- RbNaSe (P4/nmm): r2SCAN+rVV10 atomic volume 30.4 Å³/atom
- SrIrAs (P213): r²SCAN atomic volume 23.3 Å³/atom
- Rh2SiP (P21/m): GGA-PBEsol atomic volume 13.6 Å³/atom
- tetragonal InAuO$_2$ (No. 122): GGA-PBEsol atomic volume 16.1 Å³/atom
- cubic ZnCaSi (No. 216): HSE atomic volume 21.3 Å³/atom
- trigonal Ti$_3$Mg$_3$C$_2$O$_4$ (No. 164): GGA-PBEsol atomic volume 9.7 Å³/atom
- Si2O3I2 (P321): r2SCAN+rVV10 atomic volume 27.1 Å³/atom
- orthorhombic PtCs$_2$S$_2$ (No. 71): r2SCAN+rVV10 atomic volume 28.4 Å³/atom